Simulation summary

According to rev-vdW-DF2, the band of the Hf-O stretch of OH bonded to Hf (mixed with the torsion of OH bonded to Hf; one mode per cell) at the reacting site before the step OH* + MeSO3H → O3SMe* + H2O on hydroxylated (-111)-oriented monoclinic HfO2 surface with 2.3 × 10¹⁴ terminal and 2.3 × 10¹⁴ bridging OH per cm² (cell covering 1.3 square nanometres) has a ⟨d⟩ of the stretching bonds of 2.050 angstrom. According to RPBE//r2SCAN+rVV10, the etch step *GaF + HCl(g) → *GaF-Cl + H (on 1 N), where Cl is shared with Ga (HCl splitting its H-Cl bond) on GaN(0001), with three F for every four top Ga atoms (at a site where one Ga atom starts bonded to F at 1.77, N at 1.95, N at 1.97, N at 1.97 Å, 1.05 nm² cell) (remark: not checked against measurements; other bonds change too; the polar slab has an unscreened field) has a product energy with respect to the separated reactants of -0.33 eV. At the transition-state theory on HSE06-D3(BJ)//r2SCAN+rVV10 with a ωB97M-V cluster correction level, the etch step (*NH)Si(CH3)3 + H2O(g) → *NH2 + Si(CH3)3(OH)(g) (H2O breaking the last Si-N back bond) on α-cristobalite SiO2(101) surface with 4.9 single silanols/nm² (computational cell spanning 1.63 nm² in the surface plane) (remark: r2SCAN+rVV10 missed its lab check on barriers; a lower path may exist) shows a log10(r/s⁻¹) for barrier crossing per vacant site from the gas at 1 Torr and 25 °C of -10.5, a log10(r/s⁻¹) for barrier crossing per vacant site from the gas at 1 Torr and 250 °C of -5.7, a log10(r/s⁻¹) for barrier crossing per vacant site from the gas at 1 Torr and 600 °C of -3.1, a log10 of the elementary-step rate constant in s⁻¹ from the adsorbed state at T = 25 °C of -10.1, a log10 of the elementary-step rate constant in s⁻¹ from the adsorbed state at T = 250 °C of -1.1 and a log10 of the elementary-step rate constant in s⁻¹ from the adsorbed state at T = 600 °C of 3.7. At the r2SCAN+rVV10 + transition-state theory with a kT/h prefactor level, a Si dangling bond (backed by three Si, a centre of the Pb family) near the interface of SiO2 on (001) silicon (model 3) (0.9 Å into the Si from interface 1, total charge 0, reaction: Si-H + HF → Si-F + H2) (remark: one path at one site in one model; the products have a lower arrangement; not checked against measurements) shows a log10 of the backward rate constant in s⁻¹, including ZPE correction, at 125 °C of -11.6 and a log10 of the backward rate constant in s⁻¹, including ZPE correction, at 400 °C of -1.3. At the r2SCAN+rVV10 level, the reaction O-H* + (O)2InMe* → (O)3In* + CH4 (later ligand exchange; following O-H* + InMe3 → O-InMe2* + CH4 and then O-H* + O-InMe2* → (O)2InMe* + CH4; the grafted In is bonded to two O and one OH of the surface) on hydroxylated α-Al2O3(0001) surface with 15.3 nm⁻² of bridging OH (calculated in a cell of 1.37 square nanometers) (remark: this method missed its lab check on barriers) shows an E_TS − E_IS (activation barrier from the start of the path) of 2.06 eV and a backward activation energy from the adsorbed product complex of 0.89 eV. At the HSE06 level, Ge on Al's site next to Ti on Al's site in wurtzite AlN in P63mc (charge +1, spin 1/2, about Cs symmetry, nucleus: Al with 4 N at 1.85 to 1.94 Å, 3.19 Å from the atom with the most spin, mean of 2 alike) (remark: the isotropic part lacks core polarization) shows an isotropic ²⁷Al HFCC of 4.66 MHz and a ²⁷Al anisotropic hyperfine constant b (A∥ = a + 2b) of 0.60 MHz. According to r²SCAN, the complex formed by a Mg vacancy defect and a Sc-for-Mg substitution in periclase (magnesium oxide) (lowest-energy configuration for each charge state) (remark: not checked against measurements) has a minimum principal component of the elastic dipole tensor, charge state -1, Fermi level at the valence band maximum (positive for expansion) of 4.7 eV, a middle eigenvalue of the elastic dipole tensor, charge state -1, E_F at the valence band maximum (positive for lattice expansion) of 5.7 eV and a P_max(q = -1, E_F = E_VBM), largest eigenvalue of the elastic dipole tensor (positive = expansion) of 6.2 eV. At the r2SCAN+rVV10 level, a gain peak (mostly the Ge-H stretch of GeH bonded to three Ge) in the infrared difference spectrum (after less before, reacting groups only, field normal to the surface, 20 cm-1 line width) of the step SiH2Cl2(g) → SiHCl2* + H* (at the two atoms of one dimer (bare Ge and bare Ge)) on clean Ge(001)-2×1 (2.6 nm² cell) (remark: not checked against measurements; the product may have lower forms) shows an infrared intensity per cell of a single line as high as the gain peak of 18 km/mol. At the r2SCAN+rVV10 level, Si(111)-(2×2) with adatoms and rest atoms and 2.0 HF nm⁻² adsorbed on the initially clean surface (simulation cell with a 1.53 nm² cross-section parallel to the surface) (remark: a rebuilt layer, which a real surface needn't reach; this method missed its lab check on level shifts) shows an E_HOMO of the slab's top half (vs. vacuum level) of -5.44 eV and a local LUMO energy in the slab's upper half (vacuum level as zero) of -4.23 eV. According to PBEsol on HSE06 geometries, a Sc-for-Zr substitution in monoclinic zirconium dioxide in P21/c (defect charge 0, electron spin 1/2, point symmetry ~C1) (remark: a lower, rearranged state exists) has a total net spin on oxygen atoms of 1.05 electrons, a total net spin on scandium atoms of -0.01 electrons and a total net spin on zirconium atoms of -0.04 electrons. At the r2SCAN + T-matrix and Boltzmann transport level, Bi on Ga's site in beta-Ga2O3 in C2/m (octahedral Ga site, neutral, averaged over directions) (remark: this method missed its lab check) shows a critical defect density n_c for a 10% loss of lattice thermal conductivity (LTC) at room temperature of 1.2e+19 per cm³ and a critical defect density n_c for a 50% loss of lattice thermal conductivity (LTC) at room temperature of 2.4e+20 per cm³. According to RPBE//rev-vdW-DF2, the reaction Mo((CH3)3CN)2Cl2* → Mo(CH3C(CH2)(CH3)N)((CH3)3CN)Cl2* + H* on Mo(110) precovered with 9.1 NH per nm² (1.75 nm² of surface per periodic cell) (remark: the layer rearranges into a higher form than its reference, and a lower one may exist; the layer has a lower arrangement that the search missed; the reactant is unbound in this method, so this means little) has an energy barrier for the surface reaction from the adsorbed initial state of 1.25 eV. At the r²SCAN level, an In atom (with a share of the trapped electrons; neighbours O at 2.08, 2.08 and 2.15 Å; nearest metal In at 2.97 Å; 2.36 Å from the defect) at an O vacancy holding one H (charge -1; as H on metal; the missing O was bonded to 4 In; nearest metals In at 1.7 Å, In at 2.4 Å, In at 2.4 Å, In at 2.8 Å and Zn at 3.4 Å) in non-crystalline In-Zn oxide of metal composition In:Zn = 5:1 (remark: not checked against measurements; a learned potential made the glass; metals trap two of the electrons, and in HSE06 such forms are almost never as stable as charge +1; without the cell's charged background, about 0.2 eV higher per unit of positive charge; with the core hole its sign may differ) shows an initial-state In 1s binding energy relative to the average for indium in the defect-free film of 0.31 eV and an initial-state In 1s core-level binding energy shift relative to the same atom in the defect-free structure of 0.46 eV. According to HSE06, an Ir-for-Zn substitution in wurtzite zinc oxide in P63mc (charge +1, spin 1, about Cs symmetry, nucleus: Zn with 4 O at 1.95 to 1.96 Å, 3.4 Å from the atom with the most spin, mean of 2 alike) (remark: the isotropic part lacks core polarization) has an isotropic hyperfine coupling constant of ⁶⁷Zn of 4.76 MHz and a ⁶⁷Zn dipolar hyperfine coupling T (A∥ = a_iso + 2T) of 0.58 MHz. According to harmonic transition-state theory on RPBE//rev-vdW-DF2, the reaction HCOOH* → HCO* + OH* on Ir(211) precovered with 1.6 (EtCp) per nm² (1.82 nm² cell) (remark: any barrier to entering the layer is left out) has a log10 of the probability of reaction per impinging gas molecule at 300 °C, provided the layer does not block it of -9.1. At the r2SCAN+rVV10 on r2SCAN geometries level, an Co atom inserted into amorphous Ta3N5 (q = +2 e, Fermi level in mid-gap, arithmetic mean over the global-minimum sites of the cells) (remark: not checked against measurements; a learned potential made the glass; the glass settled further in some cells) shows a dissolution energy relative to bulk Co of -1.10 eV and a solution energy relative to a free Co atom of -5.99 eV. At the PBEsol level, polar orthorhombic (Pca21) ZrO2 with Al on 3.12% of the cation sites and V on 3.12% of the cation sites (stress-free, one quasi-random Zr30AlVO64 cell, uniform polarization reversal with the polar and spacer layers swapping roles) (remark: the same calculation in r2SCAN+rVV10 missed its lab check; real films switch at far lower fields) shows an E_c (intrinsic, max. path slope, forward) of 6.9 MV/cm and an intrinsic switching field from the maximum slope of the energy path, backward of 6.5 MV/cm. At the ωB97M-V//ωB97X-D3(BJ) level, gaseous SeCl(NHtBu) (name: (tert-butylamido)chloroselenium) (remark: not checked against measurements; spin-contaminated) shows a negative-ion vertical detachment energy (ion made up of loosely held fragments) of 4.11 eV. At the optB86b-vdW on r2SCAN geometries level, Cd migration by the vacancy mechanism in Mo3Al in Pm-3n (on Mo's site, paired with a vacancy of Mo) (remark: not checked against measurements; an upper bound; activation energies built on it missed their lab check) shows an E_m along [010] of 3.83 eV, an upper-bound activation energy for migration in three dimensions of 4.28 eV and a highest saddle-point energy for solute jumps, relative to the most stable solute–vacancy pair of 2.49 eV. According to PBEsol on HSE06 geometries, the complex formed by a N-for-C substitution and a Cl-for-C substitution in 4H-silicon carbide (4H polytype, charge -1, spin 1/2, on the hexagonal site of C and the hexagonal site of C, about C1 symmetry, nucleus: C with 4 Si at 1.84 to 1.90 Å, 1.84 Å from the atom with the most spin) has a ¹³C Fermi contact term a of 25.8 MHz, a dipolar ¹³C hyperfine coupling constant T (A∥ = a_iso + 2T) of 1.75 MHz and a Voronoi atomic spin population ρ of 0.032 electrons. At the LAK on r2SCAN geometries level, a Ga atom (bonded to 4 O; 2.88 Å from the defect) at an O vacancy holding two H (charge +2; as one H on metal and a hydroxyl; the missing O was bonded to 2 In and 1 Zn; nearest metals In at 1.8 Å, Zn at 2.5 Å, Zn at 2.7 Å, In at 2.8 Å and Zn at 3.2 Å) in a-InGaZnO (In:Ga:Zn = 2:1:2) (remark: such values missed their lab check; a learned potential made the glass; the structure isn't a minimum in HSE06; includes a lasting rearrangement of the glass) shows a ⁷¹Ga quadrupolar coupling constant C_Q of -9.1 MHz. According to PBEsol on r2SCAN+rVV10 geometries, perovskite CaTiO3 with 4 K for Ca and 4 Ta for Ti in 8 formula units (one quasi-random cell, stress-free, space group P1, pseudocubic axes a ≤ b ≤ c) (remark: not checked against measurements) has a mean Born dynamical charge of calcium in the a direction of 2.49 e, an avg. Ca Born effective charge (BEC, bb component) of 2.58 e, an average dynamical effective charge of calcium in the c direction of 2.43 e, a mean Born dynamical charge of potassium in the a direction of 1.17 e, an avg. K Born effective charge (BEC, bb component) of 1.12 e and an average dynamical effective charge of potassium in the c direction of 1.20 e. According to LAK on r2SCAN geometries, an O atom (bonded to 2 In and 1 Ga at 1.82 to 2.17 Å) in non-crystalline In-Ga oxide of metal composition In:Ga = 1:2 (pristine, quenched model 3) (remark: such values missed their lab check; a learned potential made the glass) has a C_Q(¹⁷O) of 4.00 MHz. According to harmonic transition-state theory on optB88-vdW//rev-vdW-DF2, the reaction (Cp)* → cyclo[CCHCHCHCH]* + H* on Mo/Si-terminated tetragonal MoSi2(110) (remark: the same calculation in rev-vdW-DF2 missed its lab check on barriers) has a log10(k_f/s⁻¹) at 200 °C of 5.7, a log10(k_f/s⁻¹) at 300 °C of 7.2, a log10(k_f/s⁻¹) at 400 °C of 8.3 and a lg(k_rev/s⁻¹) at 300 °C, site-normalised, unit coverages of 5.5. According to r2SCAN+rVV10//rev-vdW-DF2, bond cleavage in Co(CH2CHCH2)(CO)3* yielding Co(CH2CHCH)(CO)3* and H* on the Co/Si-terminated (100) facet of CoSi decorated with Si adatoms at 14.1 nm⁻² (1.56 nm² of surface per periodic cell) (remark: this method puts whole depositions too far uphill; the surface itself rearranges; an adsorbed state may be short-lived; the slab's lower magnetic state isn't used) has a ΔE of reaction with adsorbates at infinite separation of -0.78 eV. According to transition-state theory on PBEsol with r2SCAN+rVV10's prefactor, one adsorbed Mg atom on an Re(0001) substrate (remark: the same calculation in r2SCAN+rVV10 missed its lab check on barriers; only a scale, as the barrier is under 3 kT) has a hopping rate per path in the easiest direction at 250 °C of 3.1e+11 s⁻¹ and a hopping rate per path in the easiest direction at 400 °C of 5.1e+11 s⁻¹. At the RPBE ΔSCF on r2SCAN+rVV10 geometries level, an F atom (bonded to C, and to Ru of the surface) of intact adsorbed CH2F2 on Ru(0001), with a quarter layer of O in hcp hollows (2×2) (coverage 0.99 per nm²) (remark: not checked against measurements) shows a F 1s BE shift (after adding the work function of the surface without adsorbates, reference: F attached to C in CH2F2 vapor) of -1.83 eV. According to r2SCAN+rVV10, initially bare hexagonal La2O3(0001), after replacing 5.8 O per nm² by 2 Cl each (1.20 nm² cell) (remark: a rebuilt layer, which a real surface needn't reach) has a mean q_Bader of added Cl (bound to 4 La, at least one of them > 0.6 Å above the Cl) of -0.78 e and an average bond distance r(Cl–La) for added Cl located more than 0.6 Å below the topmost of its 4 bonded La of 3.111 angstrom. At the HSE06 level, the complex formed by an As vacancy defect and a S-for-As substitution in cubic gallium arsenide (total magnetization (μB): 0 for q = 0, 1 for q = -1) (remark: the same atoms are lower as another defect; it has rearranged away from the named sites; such energies were too low in their lab check) shows a vertical optical ionization energy, electron to the conduction band, initial charge state -1 of 1.03 eV and a vertical emission energy for radiative hole capture at charge state -1 of 0.32 eV. According to HSE06 (relaxed in HSE06), amorphous gallium zinc oxide (Ga:Zn = 5:1 in atomic ratio) with interstitial oxygen (at a site where it rests at charge 0 as a peroxide ion, with O bonded to Ga at 1.90 Å, Ga at 2.23 Å, Zn at 2.36 Å, and O bonded to Ga at 1.96 Å, Ga at 2.08 Å, Fermi level at the conduction band minimum, against ½O2) (remark: a learned potential made the glass; not checked against measurements, and a related check on crystals missed; one site in one model; a lower form exists) has a formation energy at charge -2 of -2.43 eV. At the r²SCAN level, the 16 O atoms (those within 4 Å of the defect) at an O vacancy holding one H (charge -1; as H on metal; the missing O was bonded to 3 In and 1 Zn; nearest metals Zn at 1.8 Å, In at 1.9 Å, Zn at 2.0 Å, In at 2.8 Å and In at 3.7 Å) in amorphous In-Zn oxide (In:Zn = 1:3) (remark: not checked against measurements; a learned potential made the glass; it may ionize in a larger cell; metals trap two of the electrons, and in HSE06 such forms are almost never as stable as charge +1; includes a lasting rearrangement of the glass; without the cell's charged background, about 0.2 eV higher per unit of positive charge) shows an initial-state ⟨E_B(defect) − E_B(no defect)⟩ for the O 1s level of the same atoms of -0.10 eV.